Compound  Symmetry  Method  Result  measured
Li2CN2  I4/mmm  r2SCAN  density ρ 1.54 g/cm^3; energy above the convex hull of competing phases -366 meV per atom; energy of cohesion 4.83 eV atom⁻¹  density 1.51 g/cm³ (tetragonal)
GaS  R-3m  r²SCAN+rVV10  density ρ 3.91 g/cm^3; energy above the convex hull of competing phases 6 meV per atom; energy of cohesion 3.82 eV atom⁻¹  GaS (P63/mmc): density 3.86 g/cm³ (298 K)
Cs3AgO2  P4_2/mnm  r2SCAN  density ρ 5.12 g/cm^3; energy above the convex hull of competing phases 16 meV per atom; energy of cohesion 2.79 eV atom⁻¹  -
CrSeCl  Pmma  r²SCAN+rVV10  density ρ 4.36 g/cm^3; energy of cohesion 3.72 eV atom⁻¹  -
NaY4C2H  R-3m  r²SCAN+rVV10  density ρ 3.93 g/cm^3; energy above the convex hull of competing phases 59 meV per atom; energy of cohesion 4.93 eV atom⁻¹; D(EF) 0.48 per eV per atom  -
Cs3Au3P2  R-3m  r²SCAN+rVV10  density ρ 6.99 g/cm^3; energy of cohesion 3.21 eV atom⁻¹  -
CsRbHfCl6  P3m1  r2SCAN  density ρ 3.73 g/cm^3; energy above the convex hull of competing phases 13 meV per atom; energy of cohesion 4.04 eV atom⁻¹  -
TaBe2B3  P3m1  PBEsol  density ρ 7.32 g/cm^3; D(EF) 0.14 per eV per atom  -
HgTl2  I4/mmm  r2SCAN  density ρ 11.76 g/cm^3; energy of cohesion 1.54 eV atom⁻¹; D(EF) 0.579 per eV per atom  -
NaCa2  P-3m1  r2SCAN  density ρ 1.35 g/cm^3  -
TaRh2Ir  P4/mmm  r2SCAN  density ρ 16.52 g/cm^3; energy above the convex hull of competing phases -2 meV per atom; energy of cohesion 7.18 eV atom⁻¹; D(EF) 0.39 per eV per atom  -
ScTcBe2  Fm-3m  r2SCAN  density ρ 5.23 g/cm^3; energy above the convex hull of competing phases 257 meV per atom; energy of cohesion 4.53 eV atom⁻¹; D(EF) 0.69 per eV per atom  -
SnTa2Se4  R3m  PBE  density ρ 7.91 g/cm^3; energy above the convex hull of competing phases 18 meV per atom; energy of cohesion 4.99 eV atom⁻¹; D(EF) 0.68 per eV per atom  -
CeCl2F6  C2  r²SCAN+rVV10  density ρ 3.78 g/cm^3; energy of cohesion 3.73 eV atom⁻¹  -
BaMg2CoH8  P-3m1  r²SCAN+rVV10  density ρ 3.47 g/cm^3; energy above the convex hull of competing phases -9 meV per atom; energy of cohesion 2.88 eV atom⁻¹; D(EF) 0.14 per eV per atom  -
BN  P42/mnm  r²SCAN+D4  density ρ 3.36 g/cm^3; energy above the convex hull of competing phases 144 meV per atom  BN (phase not stated): density 2.27 g/cm³ (ceramic)
Tl2PtSiS4  I4/mcm  r²SCAN+rVV10  density ρ 6.82 g/cm^3; energy above the convex hull of competing phases 28 meV per atom; energy of cohesion 4.11 eV atom⁻¹  -
EuWB4  Cmmm  r2SCAN  density ρ 9.62 g/cm^3; energy above the convex hull of competing phases 30 meV per atom; energy of cohesion 6.24 eV atom⁻¹; D(EF) 0.46 per eV per atom  -
LiSc2CF3  P6_3/mmc  r2SCAN  density ρ 3.36 g/cm^3; energy of cohesion 5.65 eV atom⁻¹  -
KNbWO6  Pnma  r2SCAN  density ρ 4.86 g/cm^3; energy above the convex hull of competing phases 8 meV per atom; energy of cohesion 6.18 eV atom⁻¹  -
Zr3Cd  Pm-3m  r2SCAN  density ρ 7.27 g/cm^3; energy above the convex hull of competing phases 18 meV per atom; D(EF) 0.76 per eV per atom  -
ThSbN  P4/nmm  r²SCAN+rVV10  density ρ 8.88 g/cm^3; energy above the convex hull of competing phases -2 meV per atom; energy of cohesion 6.14 eV atom⁻¹; D(EF) 0.18 per eV per atom  -
Hg3(AsO4)2  P2_1/c  r²SCAN+rVV10  density ρ 7.80 g/cm^3; energy above the convex hull of competing phases -17 meV per atom; energy of cohesion 3.38 eV atom⁻¹  -
PbICl  R-3m  r²SCAN+rVV10  density ρ 5.73 g/cm^3; energy above the convex hull of competing phases 38 meV per atom; energy of cohesion 3.02 eV atom⁻¹  -